Calculated properties

Task: estimate the DFT-r2SCAN result for CaF2 in Fm-3m (fluorite-type structure, in shear on (111) along [11-2], other stresses relaxed) (remark: not checked against measurements; in r2SCAN an instability sets in before the peak).
Answer: engineering shear strain at the peak stress 24.5 %

Q: What does DFT-PBEsol give for Si (elemental silicon) in Fd-3m, cubic (shear plane (111), shear direction [1-10], remaining stresses zero) (remark: not checked against measurements)?
A: The engineering shear strain at the peak stress is 24.5 %.

Q: What does DFT-r2SCAN give for Fe (elemental iron) in Im-3m, cubic (shear plane (112), shear direction [-1-11], remaining stresses zero) (remark: not checked against measurements; functionals differ widely for this metal)?
A: The engineering shear strain at the peak stress is 18.9 %.

Q: What does RPBE give for WSi2 (tungsten silicide) in I4/mmm, tetragonal (C11b-type, sheared along [100] on the (010) plane, remaining stresses relaxed to zero) (remark: not checked against measurements; in r2SCAN an instability sets in before the peak)?
A: The engineering shear strain at the peak stress is 28 %.

Q: What does DFT-PBEsol give for RuAl (ruthenium monoaluminide) in Pm-3m, cubic (shear plane (112), shear direction [-1-11], remaining stresses zero) (remark: not checked against measurements; in r2SCAN an instability sets in before the peak)?
A: The engineering shear strain at the peak stress is 22.2 %.

Q: What does DFT-PBEsol give for Pt (platinum) in Fm-3m, cubic (shear plane (110), shear direction [001], remaining stresses zero) (remark: not checked against measurements; sensitive to the electronic smearing; in r2SCAN an instability sets in before the peak)?
A: The engineering shear strain at the peak stress is 17.5 %.

Task: estimate the RPBE result for ZrO2 (zirconium oxide) in P42/nmc, tetragonal (tetragonal structure, in shear on (010) along [100], other stresses relaxed) (remark: not checked against measurements; in r2SCAN an instability sets in before the peak).
Answer: engineering shear strain at the peak stress 13.1 %

Q: What does RPBE give for Ag (metallic silver) in Fm-3m, cubic (shear plane (001), shear direction [100], remaining stresses zero) (remark: not checked against measurements)?
A: The engineering shear strain at the peak stress is 10.5 %.

Task: estimate the RPBE result for TaN (tantalum(III) nitride) in Fm-3m, cubic (shear plane (001), shear direction [110], remaining stresses zero) (remark: not checked against measurements; in r2SCAN the structure is unstable, or nearly so, even before it's strained; another distortion may set in much earlier; earlier instabilities weren't tested).
Answer: engineering shear strain at the peak stress 38.5 %

Q: What does RPBE give for ZnO (zinc monoxide) in P63mc, hexagonal (WZ, (11-20)[0001] shear loading, other σij = 0) (remark: not checked against measurements; in r2SCAN an instability sets in before the peak)?
A: The engineering shear strain at the peak stress is 31.5 %.

Task: estimate the DFT-r2SCAN result for SiC (carborundum) in F-43m, cubic (shear plane (111), shear direction [1-10], remaining stresses zero) (remark: not checked against measurements).
Answer: engineering shear strain at the peak stress 35 %

Task: estimate the RPBE result for LiNbO3 (lithium metaniobate) in R3c, rhombohedral (LiNbO3-type crystal, [1-100] shear loading on (11-20), cell otherwise free to relax) (remark: not checked against measurements; the crystal gives way abruptly).
Answer: engineering shear strain at the peak stress 14.4 %

Task: estimate the RPBE result for GaN (gallium mononitride) in P63mc, hexagonal (WZ, (0001)[1-100] shear loading, other σij = 0) (remark: not checked against measurements).
Answer: engineering shear strain at the peak stress 33 %

Task: estimate the RPBE result for LiTaO3 (lithium metatantalate) in R3c, rhombohedral (LiNbO3-type crystal, [1-100] shear loading on (0001), cell otherwise free to relax) (remark: not checked against measurements).
Answer: engineering shear strain at the peak stress 10.5 %

Task: estimate the DFT-PBEsol result for Rh (metallic rhodium) in Fm-3m, cubic (shear plane (110), shear direction [001], remaining stresses zero) (remark: not checked against measurements; in r2SCAN an instability sets in before the peak).
Answer: engineering shear strain at the peak stress 28 %

Task: estimate the DFT-r2SCAN result for ZrB2 (zirconium boride) in P6/mmm, hexagonal (AlB2-type crystal, [2-1-10] shear loading on (0001), cell otherwise free to relax) (remark: not checked against measurements; in r2SCAN an instability sets in before the peak).
Answer: engineering shear strain at the peak stress 28 %